Calculated properties

With LDA, we obtain for trigonal Se (-3.6% biaxial strain in the (0001) plane, other dimensions held) a frequency of the lowest Γ-point optical mode (negative values denote imaginary frequencies) of 137.6 cm-1.
With PET-OMat-S (machine-learned potential), we obtain for Fe₆TaSi₆ (space group #191) (remark: not the ground state) a frequency of the lowest Γ-point optical mode (negative values denote imaginary frequencies) of 115.8 cm-1.
With PBE+D3(BJ)-ATM, we obtain for ZnMgAsF (space group #156) a frequency of the lowest Γ-point optical mode (negative values denote imaginary frequencies) of -115.5 cm-1.
Calculations on zinc-blende BP (+3% biaxial strain in the (001) plane, other dimensions held) with GFN1-xTB (tight binding) yield a frequency of the lowest Γ-point optical mode (negative values denote imaginary frequencies) of 731.8 cm-1.
Calculations on GeSi7 (space group Pmm2) (at 1 GPa) with PBEsol yield a frequency of the lowest Γ-point optical mode (negative values denote imaginary frequencies) of 103.3 cm-1.
Calculations on MoPbO₃Se (space group #38) with MACE-MPA-0 (machine-learned potential) yield a frequency of the lowest Γ-point optical mode (negative values denote imaginary frequencies) of -75.92 cm-1.
With PBE, we obtain for ZnS (space group P63mc) (on the lattice of ZnSe) a frequency of the lowest Γ-point optical mode (negative values denote imaginary frequencies) of 71.67 cm-1 and a mean electronic dielectric constant ε∞ of 6.129. As measured, unstrained ZnS (phase not stated) has an electronic permittivity of 5.07 (square of refractive index, labelled sodium D line).
With PBEsol, we obtain for Cu₃N (space group #221) (-3.6% uniaxial strain along [001], other dimensions held) a frequency of the lowest Γ-point optical mode (negative values denote imaginary frequencies) of 83.05 cm-1.
With LDA, we obtain for EuGe2-type CaSi₂ a frequency of the lowest Γ-point optical mode (negative values denote imaginary frequencies) of 193.2 cm-1.
With PBEsol, we obtain for KH₂PO₃S (space group #8) (+1% biaxial strain in the (100) plane) a frequency of the lowest Γ-point optical mode (negative values denote imaginary frequencies) of 79.21 cm-1, a mean electronic dielectric constant ε∞ of 2.778 and a directionally averaged long-wavelength refractive index of 1.667.
Calculations on ε-TiH2 (space group I4/mmm) with PET-OMAD-S (machine-learned potential) yield a frequency of the lowest Γ-point optical mode (negative values denote imaginary frequencies) of 1153 cm-1.
With rVV10, we obtain for alpha-SnO (space group P4/nmm) (+1% biaxial strain in the (001) plane) a frequency of the lowest Γ-point optical mode (negative values denote imaginary frequencies) of 105.5 cm-1.